Computed values

According to PBEsol on HSE06 geometries, the Zr_Hf–V_O complex in m-HfO2 (charge +1, spin 1/2, on the O site with 3 Hf at a mean 2.08 Å, about C1 symmetry) has a net spin on all the Hf atoms of 0.38 electrons, a net spin on all the O atoms of 0.34 electrons and a net spin on all the Zr atoms of 0.28 electrons.